Simulation summary

ωB97M-V/SMD//B3LYP-D4 with no outer waters predicts that [Co(C5H8NO2)(H2O)4]+ in aqueous media (octahedral, quartet, ligand bound by 1 amine N and 1 carboxyl O; ligand, in any protonation state: L-prolinate) has a Co–O(carboxyl) Wiberg bond index of 0.20, a Co-N(amine) bond order (Wiberg) of 0.21, a smallest Co–O(water) Wiberg bond index (WBI) of 0.14 and a highest WBI among the Co–H2O bonds of 0.15.